Computed values

| compound | symmetry | case | functional | remark | result |
|---|---|---|---|---|---|
| NiAl | Pm-3m | antisite disorder, long-range order parameter 0.75, where 1 is ordered and 0 random | GGA-PBEsol | - | density of states at the Fermi level 0.41 states/(eV atom); ΔE per atom with respect to the ideal crystal 0.134 eV atom⁻¹ |
| In–N hydrolysis (cluster: In(OH)2(H2O)-NHIn(OH)2(H2O), model for: InN, reagent and solvent: water) | - | hydrolytic cleavage in neat water with 3 additional explicit waters | ωB97M-V/C-PCM//B3LYP-D4 | this method missed its lab check; includes the metal's uptake of water; the metal may hold too few waters; forms with a further bridge, which can be much lower, were left out | complexation free energy at 25 °C (reactant complex minus separated reactants) -49.5 kJ/mol; transition-state Gibbs energy with respect to the separated reactants (In–N scission, 25 °C) 15.2 kJ/mol; Gibbs free energy of the product complex relative to the separated reactants at 25 °C -35.2 kJ/mol |
| monoclinic HfO2 | #14 | interstitial Rh atom (Rh_i), total spin moment of 0 μB in the +1 charge state and 1 μB in the 0 charge state | r²SCAN | one charge is never the lowest (negative U); the host also self-traps holes; from an extrapolated curve; such barriers missed their lab check, and real ones can be far lower | E_b (Marcus), hole capture, q = 0 0.80 eV |
| Ir(CH2CHCHCH2)Cp/H2O thermal ALD process for Ir on Ir(211) | - | doses: 10 Pa for 2 s then 100 Pa for 10 s, with 5 s purges | a mean-field microkinetic model on rev-vdW-DF2 (worse than guessing on published processes) | this model missed its lab check; every site acts as a step edge in the model; the precursor already loosens a ligand as it lands; the model has no sink for the precursor's carbon, so any that stays limits growth; self-limited growth | net Ir GPC at 400 °C 5.9 atoms/nm² |